crystal  system  functional  remark  greatest force pulling the F back [eV/Å]  rise of the F at the greatest force [Å]  angle of its flight from the normal (as the F comes clear) [degrees]  kinetic energy of its lateral motion (as the F comes clear) [eV]  kinetic energy of the slab (as the F comes clear) [eV]  largest displacement in the slab (as the F comes clear) [Å]
hydroxylated monoclinic HfO2(001), with 7.6 bridging OH per nm², then modified (OH replaced by F: 0.9 per nm²)  recoil ejection of F from the surface, single trajectory, F bonded to 2 Hf atoms of the slab and 0.60 Å lower than the highest atom, given 9.518 eV of kinetic energy along the outward normal, 1.06 nm² supercell, T = 0 K  r²SCAN molecular dynamics  the fragment may still share charge with the slab where its flight was stopped  2.99  0.89  9  0.07  0.62  0.82